r²SCAN+rVV10 with HSE06 band edges gives a tin substitutional on indium in tetragonal ordered AgIn0.5Ga0.5Se2 (space group I-4, No. 82) a unpaired electrons (charge +1) of 0.00 and a unpaired electrons (charge 0) of 1.